First-principles data

Formula; Space group; Case; Method; Remark; Result
Zr2BN; Cmcm; (001) surface, 6.4 Å film; DFT (PBEsol); -; density of states within about 0.2 eV of the Fermi level 0.500 states/eV per atom
OsLaGe3(100); I4mm, no. 107; 17.7 Å film; WC; -; density of states within about 0.2 eV of the Fermi level 0.414 states/eV per atom
In2Pd4LaMg(11-20); R-3m, no. 166; 6.8 Å film; DFT (PBEsol); doubtful; density of states within about 0.2 eV of the Fermi level 0.570 states/eV per atom
InCu5; Cmmm, no. 65; -; r2SCAN+SOC; -; density of states within about 0.2 eV of the Fermi level 0.304 states/eV per atom
In2Ir3V(110); P4/mmm, no. 123; 8.2 Å film; DFT (PBEsol); -; density of states within about 0.2 eV of the Fermi level 0.743 states/eV per atom
AlAg2Ba(10-10); P63/mmc, no. 194; 7.9 Å film; r2SCAN+SOC; doubtful; density of states within about 0.2 eV of the Fermi level 0.694 states/eV per atom
ZnIr2Cr; P4/mmm, no. 123; -; hybrid DFT (HSE06); -; "density of states within about 0.2 eV of the Fermi level 0.473 states/eV per atom; mean Fermi velocity 6.575 10⁵ m/s"
RhCaSi(101); P4/nmm, no. 129; 14.0 Å film; r2SCAN+SOC; -; density of states within about 0.2 eV of the Fermi level 0.539 states/eV per atom
Pd2Sr3As3(010); Cmcm, no. 63; 11.2 Å film; DFT (PBEsol); -; density of states within about 0.2 eV of the Fermi level 0.516 states/eV per atom
PdTa(110); P4/mmm, no. 123; 5.9 Å film; LDA (VWN); -; density of states within about 0.2 eV of the Fermi level 0.772 states/eV per atom
Ti2TaMn3; P4/mmm; (110) surface, 8.4 Å film; AM05; doubtful; density of states within about 0.2 eV of the Fermi level 1.302 states/eV per atom
ZrPdSb2; -; thin (100)-oriented layer, about 8 Å thick (on the ordered crystal's own axes); DFT (r2SCAN); -; density of states within about 0.2 eV of the Fermi level 0.643 states/eV per atom